At the PET-OMAD-S (machine-learned potential) level, Ti2WHfC4 (#160) shows a stiffness matrix element C44 of 196.3 GPa, a Poisson's ratio (Voigt–Reuss–Hill average) of 0.232, a polycrystalline P-wave velocity of 7.022 km/s, a polycrystalline transverse sound velocity of 4.146 km/s and a Debye temperature from elastic constants of 624.2 K.